Computed values

rev-vdW-DF2 gives MoO₂Cl₂ on an otherwise clean Pt(111) surface (non-dissociative adsorption, θ = 0.94 nm⁻²) (remark: partly dissociated, with a bond stretched by over 18%) a shortest bond length between an Mo atom of the adsorbate and an Pt atom of the surface of 2.50 Å.